Calculated properties

We ran HSE06 hybrid DFT on Rb3NbF8 (P63mc) and found that its calculated band-gap energy is 5.0 eV. We ran r2SCAN meta-GGA on the 237Np Mössbauer effect in Na3UNp2N6 (C2/m) and found that its δ(Np) relative to NpAl2 is -18 mm/s. When Rb2Zn2OS2 (C2/m) is calculated with r2SCAN meta-GGA, the 3p orbital population per S atom (occupied states) is 5.3 and the occupied S 3p band center relative to the valence band maximum is -1.85 eV. We ran r2SCAN meta-GGA on NaLaNb2O7 (I-4m2) and found that its volume per atom is 15 A^3/atom. When Mn2Co2NiRhAl2 (P-4m2) is calculated with r2SCAN meta-GGA, the modulus of the nickel nuclear quadrupole coupling e²Qq/h is 0.234 MHz, the highest nuclear quadrupole resonance frequency of nickel is 0.117 MHz, the Al-site V_zz is 0.61 ×10²¹ V/m², the quadrupole asymmetry parameter for aluminum is 0.83, the modulus of the aluminum nuclear quadrupole coupling e²Qq/h is 2.15 MHz and the highest nuclear quadrupole resonance frequency of aluminum is 0.583 MHz. We ran r2SCAN shifted to the HSE06 gap on K2NiS2 (Immm) and found that its direct-transition absorption onset at α = 1 × 10⁴ cm⁻¹ is 3.49 eV, its calculated absorption onset energy minus bandgap is 0.90 eV, its direct-transition absorption onset at α = 10 × 10⁴ cm⁻¹ is 3.90 eV, its direct contribution to the absorption coefficient at 589 nm is 0.00 per μm and its ideal solar cell efficiency η (thickness L = 0.5 μm, direct absorption) is 1.4 %. We ran r2SCAN+rVV10 on SrCaPb2Br8 (P2/m) and found that its VB1–VB2 splitting is 0.00 eV. We ran r2SCAN meta-GGA on ScZr2Fe (Immm) and found that its magnetic moment per atom is 0.0 μB/atom. When BaNi2Ge2 (C2/m) is calculated with r2SCAN meta-GGA, the first-neighbor distance r(Ni–Ge) is 2.31 angstrom and the first-neighbor distance r(Ba–Ni) is 3.34 angstrom. When CeYO2Te (I4mm) is calculated with r2SCAN meta-GGA, the conduction-band effective mass is 2.10 m0. We ran r2SCAN meta-GGA on CaNi2Si2 (P4/nmm) and found that its volume per atom is 15 A^3/atom. When Ba2InAlO5 (P63/mmc) is calculated with r2SCAN shifted to the HSE06 gap, the refractive index for 589 nm light polarised normal to the c axis is 1.86 and the index of refraction for c-polarized light (589 nm) is 1.91.